* one In adatom at the triangular-microfaceted B step of the Hf(0001) surface: transition-state theory on r2SCAN+rVV10 with PBEsol's prefactor (remark: this method missed its lab check on barriers; the slab's magnetism may be an artefact) terrace site-to-site jump frequency per path at 25 °C 7.2e+08 s⁻¹, terrace site-to-site jump frequency per path at 100 °C 3.7e+09 s⁻¹, terrace site-to-site jump frequency per path at 250 °C 2.4e+10 s⁻¹, terrace site-to-site jump frequency per path at 400 °C 6.6e+10 s⁻¹
* single Mg adatom at a square-microfacet (A-type) step on the Re(0001) surface: transition-state theory on r2SCAN+rVV10 (remark: this method missed its lab check on barriers; only a scale, as the barrier is under 3 kT) terrace site-to-site jump frequency per path at 100 °C 2.1e+11 s⁻¹, terrace site-to-site jump frequency per path at 250 °C 4.4e+11 s⁻¹, terrace site-to-site jump frequency per path at 400 °C 6.5e+11 s⁻¹
* Cu/Pt(100), single adatom at a close-packed step: transition-state theory on PBEsol with r2SCAN+rVV10's prefactor (remark: the same calculation in r2SCAN+rVV10 missed its lab check on barriers) terrace site-to-site jump frequency per path at 25 °C 0.025 s⁻¹, terrace site-to-site jump frequency per path at 100 °C 18 s⁻¹, terrace site-to-site jump frequency per path at 250 °C 32000 s⁻¹, terrace site-to-site jump frequency per path at 400 °C 2e+06 s⁻¹
* a single Cu adatom at a close-packed step of Nb(110): transition-state theory on RPBE with PBEsol's prefactor (remark: the same calculation in r2SCAN+rVV10 missed its lab check on barriers; the slab's magnetism may be an artefact) terrace site-to-site jump frequency per path at 25 °C 7.3e+07 s⁻¹, terrace site-to-site jump frequency per path at 100 °C 5.2e+08 s⁻¹, terrace site-to-site jump frequency per path at 250 °C 4.9e+09 s⁻¹, terrace site-to-site jump frequency per path at 400 °C 1.7e+10 s⁻¹
* single Mg adatom at a square-microfacet (A-type) step on the Au(111) surface: transition-state theory on PBEsol with r2SCAN+rVV10's prefactor (remark: the same calculation in r2SCAN+rVV10 missed its lab check on barriers; the adatom is metastable, as it's lower once it enters or rearranges the surface; only a scale, as the barrier is under 3 kT) terrace site-to-site jump frequency per path at 25 °C 1.2e+11 s⁻¹, terrace site-to-site jump frequency per path at 100 °C 2.1e+11 s⁻¹, terrace site-to-site jump frequency per path at 250 °C 4e+11 s⁻¹, terrace site-to-site jump frequency per path at 400 °C 5.8e+11 s⁻¹
* single Ag adatom at a square-microfacet (A-type) step on the Rh(111) surface: transition-state theory on RPBE with PBEsol's prefactor (remark: the same calculation in r2SCAN+rVV10 missed its lab check on barriers; only a scale, as the barrier is under 3 kT) terrace site-to-site jump frequency per path at 25 °C 1e+11 s⁻¹, terrace site-to-site jump frequency per path at 100 °C 1.7e+11 s⁻¹, terrace site-to-site jump frequency per path at 250 °C 3e+11 s⁻¹, terrace site-to-site jump frequency per path at 400 °C 4.2e+11 s⁻¹
* single Au adatom at a square-microfacet (A-type) step on the Mg(0001) surface: transition-state theory on r2SCAN+rVV10 (remark: this method missed its lab check on barriers; the adatom is metastable, as it's lower once it enters or rearranges the surface; only a scale, as the barrier is under 3 kT) terrace site-to-site jump frequency per path at 25 °C 1.7e+11 s⁻¹, terrace site-to-site jump frequency per path at 100 °C 2.3e+11 s⁻¹, terrace site-to-site jump frequency per path at 250 °C 3.4e+11 s⁻¹, terrace site-to-site jump frequency per path at 400 °C 4.1e+11 s⁻¹
* single Nb adatom at a square-microfacet (A-type) step on the Ni(111) surface: transition-state theory on RPBE (remark: the same calculation in r2SCAN+rVV10 missed its lab check on barriers; the adatom is metastable, as it's lower once it enters or rearranges the surface) terrace site-to-site jump frequency per path at 25 °C 8.8e+10 s⁻¹
* one Mg adatom at the triangular-microfaceted B step of the Ag(111) surface: transition-state theory on r2SCAN+rVV10 (remark: this method missed its lab check on barriers; only a scale, as the barrier is under 3 kT) terrace site-to-site jump frequency per path at 25 °C 4.7e+11 s⁻¹, terrace site-to-site jump frequency per path at 100 °C 6.3e+11 s⁻¹, terrace site-to-site jump frequency per path at 250 °C 9e+11 s⁻¹, terrace site-to-site jump frequency per path at 400 °C 1.1e+12 s⁻¹
* a single Ni adatom at a B step (with a triangular microfacet) of Pd(111): transition-state theory on r2SCAN+rVV10 with PBEsol's prefactor (remark: this method missed its lab check on barriers; the slab's magnetism may be an artefact; only a scale, as the barrier is under 3 kT) terrace site-to-site jump frequency per path at 400 °C 1.5e+11 s⁻¹
* single Ir adatom at a B step (with a triangular microfacet) of fcc Co(111): transition-state theory on RPBE (remark: the same calculation in r2SCAN+rVV10 missed its lab check on barriers; the adatom is metastable, as it's lower once it enters or rearranges the surface) terrace site-to-site jump frequency per path at 25 °C 1e+10 s⁻¹, terrace site-to-site jump frequency per path at 100 °C 2.9e+10 s⁻¹
* single Au adatom at a square-microfacet (A-type) step on the Ru(0001) surface: transition-state theory on r2SCAN+rVV10 with PBEsol's prefactor (remark: this method missed its lab check on barriers; the slab's magnetism may be an artefact; only a scale, as the barrier is under 3 kT) terrace site-to-site jump frequency per path at 250 °C 9e+10 s⁻¹, terrace site-to-site jump frequency per path at 400 °C 1.5e+11 s⁻¹